First-principles data

| Crystal | Symmetry | System | Functional | Magnetic moment per atom [μ_B/atom] |
|---|---|---|---|---|
| Co5Ga3GeSi | No. 63 | - | PBE | 0.1 |
| Eu3In2O5F2 | No. 139 | - | r2SCAN | 1.7 |
| Fe2Co2N | No. 123 | biaxially strained by -0.8% in the (001) plane | LDA | 1.4 |
| MgNiTi2O6 | No. 146 | at 7.5 GPa | r2SCAN | 0.2 |